DFT results

Formula	Symmetry	Case	Functional	Remark	Result
hexagonal Nb₃S₄	P6₃/m	-	G0W0@r2SCAN	-	narrowing of the bands at the Fermi level by G0W0 from r2SCAN -2 %; occupied bandwidth by G0W0 from r2SCAN 7.66 eV; quasiparticle weight Z at the Fermi level by G0W0 from r2SCAN 0.671
(010) monoclinic Er₂Na₂B₂TeO₁₀ surface	P2₁/c	-	r2SCAN	-	surface energy 0.77 J/m2
tetragonal Zn₂TeS	P4̄m2	-	HSE06	-	magnetic moment 0.00 μB/atom
monoclinic Rb₂SiS₃	C2/m	temperature: 60	Boltzmann equation in r2SCAN	-	mean lattice thermal conductivity at 60 K by the Boltzmann equation in r2SCAN 3.26 W/(m K); lattice thermal conductivity in its worst direction at 60 K by the Boltzmann equation in r2SCAN 2.50 W/(m K); ratio of the best direction's lattice thermal conductivity to the worst's at 60 K by the Boltzmann equation in r2SCAN 1.71; mean width of the phonons, as a share of their frequency, at 60 K by the Boltzmann equation in r2SCAN 0.97 %; share of the lattice thermal conductivity that is tunnelling between modes at 60 K by the Boltzmann equation in r2SCAN 1.23 %
Na3Cu2FeO6	C2/m	-	r2SCAN+U	-	calculated Kane energy of the transition across the least direct gap 0.06 eV; calculated height of the onset of absorption above the band gap 0.22 eV; birefringence at 589 nm 1.715; refractive index at 589 nm 2.75
cubic CuRhV₆	Pm3̄	-	isotropic Eliashberg theory in r2SCAN	-	superconducting temperature by isotropic Eliashberg theory in r2SCAN 3.1 K
hexagonal GaMnSm₃S₇	P6₃	-	HSE06	4f levels left out	calculated least direct gap 2.93 eV
orthorhombic ZrGeTe₃	Pnma	-	r2SCAN	-	electronic permittivity by r2SCAN 13.93